Calculated properties

| Compound | Space group | Case | lab value | Functional | Remark | Result |
|---|---|---|---|---|---|---|
| ordered Ba0.5Sr0.5AgAs0.5Sb0.5 | Imm2 | - | - | BEEF-vdW | - | calculated band gap 0.0 eV |
| GST124(10-11) surface | R-3m | 3.7-Å-thick slab | - | DFT (r2SCAN) | - | density of states within about 0.2 eV of the Fermi level 0.505 states/eV per atom |
| Ta3W3Mo(11-20) surface | R3m | 4.5-Å-thick slab | - | hybrid DFT (HSE06) | doubtful: it includes the strain energy of another functional's geometry | surface energy 3.1 J/m² |
| Zr2Ti5N7 | R-3m | Pb substituting for Ti (site 3 of 3), 20% Pb | - | DFT (r2SCAN) | - | mean distance from the doped site to its 6 nearest neighbours 2.930 Å; change in volume per atom 15.51 % |
| BeCu2SiSe4 | Amm2 | - | - | DFT (r2SCAN) | - | lattice constant a 3.771 Å; lattice constant b 7.544 Å; lattice constant c 11.13 Å; density 5.035 g/cm³; mean distance to the nearest neighbour 2.291 Å; mean distance from Si to its 4 nearest neighbours 2.345 Å |
| Bi2SbAu3F18 | Immm | - | - | DFT (PBEsol) | - | density of states within about 0.4 eV of the Fermi level 0.233 states/eV per atom |
| Sc3SiSe2 | C2/c | - | - | DFT (PBEsol) | - | elastic Debye temperature 431.2 K |
| AuInBi | P3m1 | neutral gold self-interstitial, calculated in a cell of 36 atoms | - | DFT-LDA | - | density of states within about 0.4 eV of the Fermi level 0.394 states/eV per atom |
| SrCa5O6 | C2/m | Na substituting for Ca (site 1 of 3), 1 in 15 | - | DFT (PBEsol) | - | calculated widest gap near the Fermi level 3.659 eV; calculated gap between filled and empty levels 0.000 eV |
| SrZn2Sn2 | P21/m | (100) surface, 9.4 Å film | - | HSEsol | doubtful: it includes the strain energy of another functional's geometry | surface energy 0.7 J/m² |
| Ba2LaRuO6 | P-1 | strontium substituting for barium, substitution level 1/6 | - | DFT (r2SCAN) | not the ground state | net spin moment of the cell 9 μB; largest spin moment on one atom 1.823 μB |
| BaMnPF | P4/nmm | - | - | hybrid DFT (HSE06) | - | largest spin moment on one atom 4.471 μB |
| Cr2Hf2C3(001) surface | C2/m | 14.5-Å-thick slab | - | DFT (PBEsol) | - | density of states within about 0.2 eV of the Fermi level 0.577 states/eV per atom; spin polarisation near the Fermi level -5.62 %; largest spin moment on one atom 1.206 μB |
| scandium(III) selenide | P-3m1 | - | Sc2Se3 (Fddd): band gap 2.13 eV | HSE06+D3 | - | calculated band gap 2.1 eV |
| CrCuAl | P4/nmm | neutral Al-on-Cu antisite, 24-atom cell | - | DFT (PBEsol) | - | density of states within about 0.4 eV of the Fermi level 0.502 states/eV per atom |
| SrTi4O8 | R-3m | hafnium substituting for titanium (site 1 of 2), substitution level 1/8 | - | hybrid DFT (HSE06) | - | substitution energy -0.3 eV |